a free-standing (-111) film of 6 cation layers cut from monoclinic (P21/c) HfO2, bare, doped with 2 In for Hf and 1 O vacancy per 44 Å² cell, dopants in the second cation layer; PBEsol on r2SCAN+rVV10 geometries (remark: the same calculation in r2SCAN+rVV10 missed its lab check); segregation energy from the film's middle (negative if favorable): -0.057 eV per In